First-principles data

At the r2SCAN meta-GGA level, Cu2AgIn4 (space group R-3m) shows an elastic stiffness c33 of 123.7 GPa, an elastic stiffness c44 of 31.75 GPa, a Hill-averaged Poisson ratio of 0.334, a longitudinal sound velocity v<sub>l</sub> (polycrystalline) of 3.657 km/s, a transverse wave speed c<sub>T</sub> in a polycrystalline solid of 1.827 km/s and a Debye temperature from elastic constants of 222.1 K.
According to optB88-vdW, trigonal NaLi<sub>2</sub>LaBi<sub>2</sub> (space group P-3m1) has an elastic stiffness c33 of 63.10 GPa, an elastic stiffness c44 of 29.61 GPa, a Hill-averaged Poisson ratio of 0.185, a longitudinal sound velocity v<sub>l</sub> (polycrystalline) of 3.400 km/s, a transverse wave speed c<sub>T</sub> in a polycrystalline solid of 2.115 km/s and a Debye temperature from elastic constants of 233.8 K.
According to DFT (PBEsol), trigonal Zr<sub>3</sub>TiBi<sub>4</sub> (space group P3m1) has an elastic stiffness c33 of 122.9 GPa, an elastic stiffness c44 of 85.10 GPa, a Hill-averaged Poisson ratio of 0.315, a longitudinal sound velocity v<sub>l</sub> (polycrystalline) of 3.821 km/s, a transverse wave speed c<sub>T</sub> in a polycrystalline solid of 1.985 km/s and a Debye temperature from elastic constants of 225.7 K.
According to DFT (PBEsol), tetragonal BaAgCuSb<sub>2</sub> (space group P4/nmm) has an elastic stiffness c33 of 96.05 GPa, an elastic stiffness c44 of 35.82 GPa, a Hill-averaged Poisson ratio of 0.309, a longitudinal sound velocity v<sub>l</sub> (polycrystalline) of 3.703 km/s, a transverse wave speed c<sub>T</sub> in a polycrystalline solid of 1.947 km/s and a Debye temperature from elastic constants of 224.2 K.